First-principles data

r2SCAN+rVV10 predicts that K2MoS4 (dipotassium tetrathiomolybdate) (Pnma, orthorhombic) has a computed band gap of 1.55 eV. DFT (r2SCAN) gives MnSe (P63mc) a mean spins with what they induce (Mn) of 4.82 μB. r2SCAN+rVV10 predicts that InCuPoSe (I212121, orthorhombic) has a field gradient Vzz (Cu) of -2.26 ×10²¹ V/m², a field gradient's asymmetry (Cu) of 0.73, a quadrupole coupling size (Cu) of 12.0 MHz, a highest NQR line (Cu) of 6.51 MHz, a field gradient Vzz (In) of -3.94 ×10²¹ V/m² and a field gradient's asymmetry (In) of 0.39. DFT (r2SCAN) gives PtPd2LaP (P4/nmm, tetragonal) a states at the Fermi level of 0.39 per eV per atom. r2SCAN+U shifted to the HSE06 gap gives AlMnF5 (C2/c, monoclinic) a refractive index at long wavelengths of 1.42, an electronic permittivity of 2.01, a refractive index at 589 nm of 1.42, a birefringence at long wavelengths of 0.006, a birefringence at 589 nm of 0.007 and a Abbe number of 100. DFT (r2SCAN) predicts that Ba2Ta2O7 (C2/m) has a hole mass (at 2° from a) of 2.8 m_e, a hole mass (at 2° from the normal to the ab plane) of 3.9 m_e and a hole mass (along b) of 6.2 m_e. DFT (r2SCAN) predicts that Al6GaZn5 (C2/m, monoclinic) has an electrons per atom (filled shells, Zn 3d) of 9.9, a band centre from the Fermi level (filled shells, Zn 3d) of -7.99 eV, an electrons per atom (filled shells, Ga 4s) of 1.3, a band centre from the Fermi level (filled shells, Ga 4s) of -6.17 eV, an electrons per atom (filled shells, Ga 4p) of 2.6 and a band centre from the Fermi level (filled shells, Ga 4p) of -4.33 eV. DFT (r2SCAN) gives VCuZn (I4mm) a colour CIELAB (L*) of 78, a colour CIELAB (a*) of -2, a colour CIELAB (b*) of 0.00 and a colour CIELAB (C*) of 2. DFT (r2SCAN) gives Cu5Ni4 (I4/mmm, tetragonal) a colour CIELAB (L*) of 82, a colour CIELAB (a*) of 2, a colour CIELAB (b*) of 2 and a colour CIELAB (C*) of 3. hybrid DFT (HSE06) predicts that tetragonal molybdenum dioxide has a sizes of the largest moments within atomic spheres (Mo) of 1.18 μB. r2SCAN+U gives PuTiF6 (P-1) a sizes of spin moments (with spin-orbit coupling, Pu) of 4.24 μB, a sizes of spin moments (with spin-orbit coupling, Ti) of 0.72 μB and a net spin moment (with spin-orbit coupling) of 5.86 μB per formula unit. r2SCAN shifted to the HSE06 gap gives SmV2O9I (Pbcm, orthorhombic) a refractive index at 589 nm (along a) of 2.17, a refractive index at 589 nm (along b) of 2.21 and a refractive index at 589 nm (along c) of 2.13. r2SCAN+rVV10 predicts that MgAg2AsSe4 (I-4, tetragonal) (remark: elastically unstable) has an elastic constant (C16) of -3.0 GPa. DFT (r2SCAN) predicts that CrMn3Na3Se8 (R-3m, rhombohedral) has a mean Bader basin volume (Na) of 9.8 Å³, a mean Bader basin volume (Mn) of 10.9 Å³, a mean Bader basin volume (Cr) of 10.6 Å³ and a mean Bader basin volume (Se) of 32.3 Å³. DFT (r2SCAN) predicts that NiZrHfSi2 (C2/m, monoclinic) has an interband ε2 (0.5 eV) of 49, an interband ε2 (0.75 eV) of 30, an interband ε2 (1 eV) of 26, an interband ε2 (1.25 eV) of 23, an interband ε2 (1.5 eV) of 20 and an interband ε2 (2 eV) of 21. DFT (r2SCAN) predicts that PtPd9Nb2 (P4/mmm, tetragonal) has a states at the Fermi level per eV per atom of its element (Nb 4d) of 0.59, a states at the Fermi level per eV per atom of its element (Pd 4d) of 0.16 and a states at the Fermi level per eV per atom of its element (Pt 5d) of 0.69.